First-principles data

GW (G₀W₀@PBEsol) gives MoCaBa2O6 [Fm-3m, No. 225] a computed E_g of 3.65 eV.
PBE gives FeCrB8 [P2/m, No. 10] (+1.2% (001) biaxial strain) a computed E_g of 0.00 eV.
r2SCAN0 predicts that HfSiO4 [I41md] has a computed E_g of 6.25 eV. Measurements on HfSiO4 (amorphous) find a band gap of 6.0 eV.
HSE06@PBE gives CdS (cadmium monosulfide) [F-43m, No. 216] (same cell size and shape as CdSe) a computed E_g of 1.69 eV. In experiments on unstrained CdS (cubic, F-43m), the band gap is 2.48 eV.